Calculated properties

In3Ga2P5 in Imm2 | PET-MAD-S 1.6 (machine-learned potential) | aggregate shear-wave velocity V$_{S}$: 2.881 km s⁻¹ | θ$_{D}$ from elastic constants: 333.7 K
gamma''-iron mononitride, (1 1 0) slab, 6.0 Å slab | r²SCAN (remark: doubtful: it includes the strain energy of another functional's geometry) | surface energy per unit area: 1.73 J m⁻²
HfSiC$_{2}$ in R3m, no. 160, Si$_\text{C}^{0}$ (next to 3 Hf and 1 Si), 28-atom host supercell, chemical potentials taken from the elemental phases | r²SCAN (remark: doubtful: a label or description may not fit the structure that was computed) | formation energy E$_{f}$: 2.75 eV
GeSi2N4 in Cc, neutral Si vacancy (site 2 of 2), 28-atom cell, from the pure elements | GGA-PBE (remark: doubtful: it includes the strain energy of another functional's geometry) | formation energy E$_{f}$: 9.84 eV
TiVO$_{4}$ in P$\bar{4}$2$_{1}$m, no. 113, (1 0 0) slab, 4.6 Å slab | vdW-DF-cx | workfunction: 5.02 eV
SiGe5P6, sheet | r²SCAN | enthalpy of mixing from the two-dimensional end members GeP and SiP of the same structure type: 1.198 meV/atom
CsCNS in Pnma, no. 62, (1 0 0) slab, 4.0 Å slab | PET-OMat-S (machine-learned potential) | surface energy per unit area: 0.07 J m⁻²
CdZnSSe in R3m, no. 160, (11$\bar{2}$0) slab, 4.1 Å slab | GGA-PBE | ionization energy: 5.98 eV
thortveitite-type indium disilicate, (1 1 0) slab, 15.6 Å slab | GGA-PBE (remark: doubtful: it includes the strain energy of another functional's geometry) | surface energy per unit area: 0.70 J m⁻²
Fe$_{3}$Co$_{2}$Ni in P4/mmm, no. 123 | MACE-MPA-0 (machine-learned potential) | volume: 11.7 Å³ per atom
WMoS2Te2 in Cm | HSE06@PBE | calculated direct band gap: 1.501 eV
gallium nitride (GaN), W$_\text{Ga}$, doped at 1 in 18, biaxially strained by +0.75% in the (0001) plane | r²SCAN (remark: doubtful: the moment doesn't fit the electron count, so bands are partly filled on this k-mesh) | net magnetic moment of the simulation cell (spin only): 2.037 Bohr magnetons | highest spin moment of any atom: 0.800 Bohr magnetons
Hf$_{3}$Zr$_{2}$TiN$_{6}$ in C2/m, no. 12, (1 0 0) slab, 4.7 Å slab | r²SCAN (remark: doubtful: it includes the strain energy of another functional's geometry) | surface energy per unit area: 2.97 J m⁻²
copper (Cu), Au$_\text{Cu}$, 1-in-27 replacement | GGA-PBE | electronic density of states near the Fermi level (within about 0.4 eV): 0.294 states/eV per atom
MnFeCo$_{6}$Pt$_{2}$Ni$_{6}$ in I$\bar{4}$2m, no. 121 | GGA-PBEsol | ΔH$_{f}$: -0.02 eV per atom
AlB2-type HfB2 in P6/mmm, (11-20) surface, 10.9 Å film | r²SCAN | electronic density of states near the Fermi level (within about 0.2 eV): 0.393 states/eV per atom